crystal & case & method & smallest bond length d(Rh–Rh) [Å] & upper end of the Rh–Rh bond-length range [Å] & distance from surface Rh to the bonded F atom of the adsorbate [Å] \\
\hline
pristine Rh(111) & surface Rh atom (bonded to 9 Rh, and to F of the adsorbate; 0.1 Å above the adsorbate-free surface's top heavy atom; one of 3 alike) beside intact adsorbed TiF4, at a coverage of 1.01/nm² & r2SCAN+rVV10 & 2.66 & 2.73 & 2.19 \\